## Sn2GeSi3C2 (Pm)
r2SCAN meta-GGA results
mean distance from Ge to its nearest neighbour: 2.025 Å
mean distance from Sn to its nearest neighbour: 2.279 Å

## CSi2Ge (Pmn21)
r2SCAN meta-GGA results
mean distance from Ge to its nearest neighbour: 2.021 Å

## Ge6Si5C (Cm)
r2SCAN meta-GGA results
mean distance from Ge to its nearest neighbour: 2.240 Å

## Ge3Si2C (Cm)
r2SCAN meta-GGA results
mean distance from Ge to its nearest neighbour: 2.139 Å